Calculated properties

am-InGaZnO4, O atom (of those within 4 Å) whose 1s level changes most at interstitial H (charge -1) by HSE06 on r2SCAN geometries (remark: such values missed their lab check; a learned potential made the glass; some sites aren't minima in HSE06; some sites include a lasting rearrangement of the glass; most sites probably have a lower form) → mean magnitude of the ¹⁷O quadrupolar coupling constant C_Q over 63 sites 3.70 MHz, minimum magnitude of the ¹⁷O quadrupolar coupling constant C_Q over 63 sites 1.21 MHz, unsigned ¹⁷O QCC (C_Q), max. over 63 sites 6.31 MHz, SD (1σ) of abs(C_Q) for ¹⁷O over 63 sites 1.39 MHz, ¹⁷O C_Q magnitude (mean of the 3 sites with 2 Ga and 1 Zn neighbors) 5.38 MHz, ¹⁷O C_Q magnitude (mean of the 4 sites with 1 Ga and 2 Zn neighbors) 3.86 MHz